Calculated properties

rhombohedral Bi2PoSe2 in R3m, 2D slab, 2 layers; r²SCAN+rVV10 (remark: doubtful); VBM depth below vacuum 6.16 eV
orthorhombic Cd2HgSeTe2 in Cmc21, (010)-oriented surface, 11.7 Å film; DFT (r2SCAN); VBM depth below vacuum 5.55 eV
monoclinic Zn5S2SeTe2 in Cm, (010)-oriented surface, 8.1 Å film; GAM; VBM depth below vacuum 5.60 eV
Hf2Zr3S7Se3, Sn-on-Hf substitution (next to 2 S and 4 Se) in a sheet, 1 in 4; DFT (r2SCAN); VBM depth below vacuum 6.42 eV
LiLuTe2 in R-3m, (11-20) surface, 14.7 Å film; DFT-PBEsol; VBM depth below vacuum 4.74 eV
Bi2SSeI2, 2D slab; r²SCAN+D3(BJ) (remark: doubtful); VBM depth below vacuum 6.35 eV
Mg2Nb2O7 in C2/m, (010) surface, 13.1 Å film; N12-SX; VBM depth below vacuum 8.12 eV
rhombohedral MnC2O6 in R-3, 2D slab, 1 layer; DFT (r2SCAN); VBM depth below vacuum 8.12 eV